According to DD-PBE0 on HSE06 geometries, Ti$_{i}$ in diamond cubic Si (Fd$\bar{3}$m, cubic) (charge 0, spin 1, about C3v symmetry, nucleus: Si with 4 Si at 2.33 to 2.41 Å and 1 Ti at 2.47 Å, 2.47 Å from the atom with the most spin, mean of 3 alike) (remark: the ground state is unsure; rough, as it's sensitive to the k-mesh; the isotropic part lacks core polarization) has an A$_{iso}$(²⁹Si) of 2.32 MHz and a b(²⁹Si) (A∥ = a + 2b) of -1.00 MHz. According to DFT (r2SCAN), Sb$_{Ta}$ in Ta$_{4}$N$_{5}$ (I4/m, tetragonal) (rich limits set by the pure elements or spontaneous vacancies, ignoring other compounds) (remark: not checked against measurements) has a solution energy of Sb under Ta-rich conditions, relative to bulk Sb of 6.74 eV and a solution energy of Sb under N-rich conditions, relative to bulk Sb of 4.78 eV. According to DFT (r2SCAN), a nearest-neighbor Y$_{La}$–Sr$_{La}$ pair in A-type La$_{2}$O$_{3}$ (charge -1) (remark: such values missed their lab check) has an initial-state shift in O 1s core-electron binding energy (ΔCEBE) from its perfect-crystal value, for a single atom 3.4 Å from the defect center of -0.12 eV, an initial-state shift in O 1s core-electron binding energy (ΔCEBE) from its perfect-crystal value, for a single atom 3.5 Å from the defect center of -0.21 eV, an initial-state shift in O 1s core-electron binding energy (ΔCEBE) from its perfect-crystal value, for a single atom 4.0 Å from the defect center of -0.14 eV, an initial-state shift in O 1s core-electron binding energy (ΔCEBE) from its perfect-crystal value, for a single atom 4.1 Å from the defect center of -0.09 eV, an initial-state shift in O 1s core-electron binding energy (ΔCEBE) from its perfect-crystal value, for a single atom 4.2 Å from the defect center of -0.30 eV and an initial-state shift in O 1s core-electron binding energy (ΔCEBE) from its perfect-crystal value, for a single atom 4.3 Å from the defect center of -0.12 eV. At the ωB97M-V/SMD//B3LYP-D4 level, the third intermediate in the aqueous cleavage of the Si-N bond of SiF3-NHSi(CH3)3 (a cluster model of SiCN) by water (helped by H3PO4) (3 further explicit waters, etchant at 1 mol/L, associative path; at this point: adduct) shows a Si-N WBO (bond to leaving group) of 0.48, a charge of the central Si in Knizia's intrinsic atomic orbital scheme of 1.93 e and an IAO charge on the leaving N of -0.92 e. According to ωB97X-D3(BJ), the gas-phase abstraction TS connecting the reactants SiH$_{2}$I$_{2}$ + GeH$_{3}$ to the products SiH$_{2}$I + GeH$_{3}$I (doublet path) has an imag. freq. (abs. value) of 114 cm^-1, a Hirshfeld charge of the first reactant fragment of -0.08 e and a net spin population (α − β) on the first reactant moiety of 0.65. At the r2SCAN-D4//ωB97X-D3(BJ) level, the gas-phase dipolar dissociation e⁻ + Co(CO)(NO)(py) → Co(CO)(NO)⁻ + py⁺ + e⁻ (py: pyridine) (remark: not checked against measurements) shows a reaction threshold energy from thermochemistry at 0 K of 8.80 eV. At the r2SCAN on HSE06 geometries level, a nearest-neighbor Sc$_{Mg}$–Ga$_{Mg}$ pair in MgO (Fm$\bar{3}$m, cubic) (charge +1, spin 1/2, about C2v symmetry, nucleus: O with 1 Ga at 2.02 Å and 5 Mg at 2.11 to 2.15 Å, 2.02 Å from the atom with the most spin, mean of 2 alike) (remark: this charge is never the stable one) shows an oxygen-17 quadrupole coupling constant (QCC) of -1.99 MHz and a site spin magnetisation (Voronoi-cell integration) of 0.055 electrons. At the optB86b-vdW on r2SCAN geometries level, Re$_{Si}$ in RhSi (Pnma, orthorhombic) (remark: not checked against measurements) shows a solution energy of Re relative to bulk Re and bulk Si of 4.07 eV. At the RPBE//rev-vdW-DF2 level, the dissociation of adsorbed CH$_{3}$CH$_{2}$OH into adsorbed CH$_{3}$CH$_{2}$O and H on Mo(110) with 2.3 preadsorbed Cp ligands per nm² (1.75 nm² cell) shows an E$_{a}$ of the reverse step, with the products adsorbed apart as the reference of 1.69 eV. According to ωB97M-V//r2SCAN+rVV10, the ligand transfer F* + BBr3 → Br* + BFBr2, which hands Br to a top La atom (originally bonded to 9 F) on (0001) surface of LaF$_{3}$ (1.33 nm² cell) (remark: not checked against measurements) has a reactant adsorption energy before reaction (negative means binding) of -1.56 eV, a reaction energy ΔE = E(separated products) − E(separated reactants) of -1.00 eV, a reaction energy before product desorption, relative to the separated reactants of -2.32 eV and an E$_{des}$(product) of 1.31 eV. According to hybrid DFT (HSE06), Mo$_{Al}$ in α-Al$_{2}$O$_{3}$ (R$\bar{3}$c, rhombohedral) (charge 0, spin 3/2, about C3 symmetry, nucleus: Al with 6 O at 1.84 to 2.02 Å, 2.7 Å from the atom with the most spin) has a quadrupole coupling constant C$_{Q}$(²⁷Al) of 3.74 MHz, an asymmetry of the EFG tensor of 0.00, a site spin magnetisation (Voronoi-cell integration) of 0.005 electrons, an integrated s spin density inside the atomic PAW sphere of -0.001 electrons, a PAW-sphere p spin population of the atom of -0.001 electrons and a d contribution to the site's PAW-sphere spin magnetisation of 0.001 electrons. At the hybrid DFT (HSE06) level, Cu$_{Ga}$ in ordered Ga$_{0.875}$Al$_{0.125}$As (F$\bar{4}$3m, cubic) (an ordered alloy, on the 4a site with 4 As neighbours at a mean 2.46 Å) (remark: this charge state isn't settled) shows a minimum Cu–As interatomic distance in charge state +1 of 2.35 Å and a copper displacement from the lattice site in the +1 charge state of 0.01 Å.